Calculated properties

r²SCAN+rVV10 run on WC-type MoP(0001) with a cubic TiIr3(111) overlayer finished: work of separation per unit area = 5.63 J/m², shortest distance across the interface = 2.47 Å, contact potential difference Φ(TiIr3) − Φ(MoP) = 0.752 eV
r²SCAN+rVV10 with HSE06 band edges run on orthorhombic La2TiO5(100)/tetragonal CuInSe2(110) heterointerface finished: VBO (La2TiO5 relative to CuInSe2) = -2.50 eV, CBO (La2TiO5 relative to CuInSe2) = 1.86 eV
r²SCAN+rVV10 run on Bi(0001) on Ta-ended TaN(10−12) (tungsten carbide structure) finished: interface separation energy = 2.18 J/m², effective work of adhesion min(W_sep, 2γ_metal) = 0.622 J/m², equilibrium wetting angle θeq = 0 degrees, vertical distance across the interface = 1.92 Å
r²SCAN+rVV10 with HSE06 band edges run on orthorhombic Sb2S3(100)/hexagonal BN(0001) heterointerface finished: VBO (Sb2S3 relative to BN) = 1.00 eV, CBO (Sb2S3 relative to BN) = -2.73 eV
r²SCAN+rVV10 with HSE06 band edges run on fcc Au(111)/tetragonal CaMoO4(101) contact, lattice match 2 (remark: this method failed a lab check: a barrier's change between two metals on one substrate) finished: ΦBn = 2.38 eV, ΦBp = 2.44 eV
an estimate of the branch point (r²SCAN) run on chalcopyrite magnesium silicon arsenide finished: EBP − E_VBM = 0.56 eV
r²SCAN+rVV10 run on cubic SrF2(111) with a trigonal MgO2H2(0001) overlayer finished: work of separation per unit area = 0.383 J/m², shortest distance across the interface = 1.68 Å, potential step due to the interface dipole = -0.661 eV
r²SCAN+rVV10 with HSE06 band edges run on R-3m RbLuS2(0001) on Pnnm Bi2O2S(021) finished: VBO (RbLuS2 relative to Bi2O2S) = 1.25 eV, CBO (RbLuS2 relative to Bi2O2S) = 3.15 eV